DFT results

Ag2GaGeSe4 (#82) was studied in r²SCAN+rVV10, where its CIE L* equals 60, its colour parameter a* equals -1, its CIE b* equals -4 and its C* value in CIELAB color space equals 4.
Li2HfS3 (#12) was studied in r2SCAN, where its Hf 5d orbital occupancy per atom equals 2.6, its S 3p orbital occupancy per atom equals 4.9 and its occupied S 3p band center relative to the valence band maximum equals -2.13 eV.
CrNpCl6 (C2/m) was studied in r²SCAN+U+rVV10, where its intralayer electron effective mass equals 0.30 mₑ, its density-of-states mass of conduction electrons equals 1.8 mₑ, its conduction-band effective DOS at 300 K equals 6.1e+19 per cm³, its ΔE to next CB (same spin) equals 0.57 eV, its energy offset to the CBM of the other spin channel equals 1.83 eV and its hole effective mass equals 0.68 mₑ.
lanthanum titanium oxynitride (#1) was studied in r2SCAN, where its electron effective mass at 15° from the normal to the ac plane equals 0.65 mₑ and its electron effective mass me* at 15° from a equals 0.72 mₑ.